Compound & Case & Method & Remark & Piezoelectric strain coefficient d31 [pm/V] & Piezoelectric strain coefficient d32 [pm/V] & Piezoelectric strain coefficient d15 [pm/V] & Piezoelectric strain coefficient d24 [pm/V] \\
\hline
polar o-ZrO2 with 12.5% of the cations replaced by La and 3.12% of the O sites left vacant as compensation & fully relaxed, one Zr28La4O62 special quasirandom structure (SQS), single-domain, x_1 along the long axis and x_3 along P, with P referenced to fluorite & LDA & not checked against measurements; the polar phase is strongly distorted & 8.1 & -2.5 & 6.0 & 18.4 \\